DFT results

B1WC gives AgAlSiTe4 in I-4 (+2.4% uniaxial strain along [001]) a computed bandgap energy of 1.85 eV.